{"compound": "ordered GaAs0.75P0.25", "space_group": "P-43m", "system": "in the unit cell of Al4As3P", "method": "PBE", "mean NN distance [angstrom]": 2.434, "mean bond length between the Ga site and its 4 nearest neighbours [angstrom]": 2.457}
{"compound": "AlBNSb", "space_group": "P3m1", "system": "in the unit cell of AlBNAs", "method": "rev-vdW-DF2", "mean NN distance [angstrom]": 2.087, "mean bond length between the Sb site and its 9 nearest neighbours [angstrom]": 2.819}
{"compound": "farringtonite Mg3P2O8", "space_group": "P21/c", "system": "under +3% shear between [100] and [010]", "method": "PBE", "mean NN distance [angstrom]": 1.654, "min. O–1NN distance [angstrom]": 1.542, "first-shell O bond distance (max.) [angstrom]": 1.566}
{"compound": "Ga4TiBa", "space_group": "P6/mmm", "method": "PBEsol", "remark": "doubtful", "mean NN distance [angstrom]": 2.724, "lattice parameter a [angstrom]": 4.313, "c-axis lattice parameter [angstrom]": 7.853}